DFT results

DFT-r2SCAN gives Ge3Se4 (C2/m, monoclinic) a mean interband ε2 from 800 to 2500 nm of 15.